Simulation summary

The (1 1 0) surface of ScTeSe4 (space group C2/m) was studied in rev-vdW-DF2, where its work function equals 4.90 eV.
Within r2SCAN, the (1 3 0) surface of Ga9Cu2Y3 (space group Immm) is found to have a work function of 4.07 eV.
The (1 0 0) surface of Ag3Ge5P6 (space group I-43m) was studied in r2SCAN, where its work function equals 4.66 eV.
The (3 1 0) surface of AuSi (space group Cmcm) was studied in r2SCAN, where its work function equals 4.63 eV.
Within PBEsol, the (111) surface of La3ZrO (space group Pm-3m) is found to have a work function of 3.35 eV.
Within r2SCAN, the (0 0 1) surface of PdBa2 (space group Pnma) is found to have a work function of 2.20 eV.
Within r2SCAN, the (11-22) surface of RuZr5Sb3 (space group P63/mcm) is found to have a work function of 3.78 eV.
The (312) surface of Nb6RuPd (space group Pm-3) was studied in r2SCAN, where its work function equals 3.92 eV.
Within r2SCAN, the (0 1 0) surface of IrLiO3 (space group Cmcm) is found to have a work function of 4.17 eV.
Within r2SCAN, the (10-11) surface of Ru3Ir (space group P63/mmc) is found to have a work function of 4.61 eV.
Within r2SCAN, the (3 1 0) surface of Sn2Cu4Ca (space group I4/mcm) is found to have a work function of 4.12 eV.
Within r2SCAN, the (11-22) surface of Ti2Zr3Ge3 (space group P63/mcm) is found to have a work function of 3.76 eV.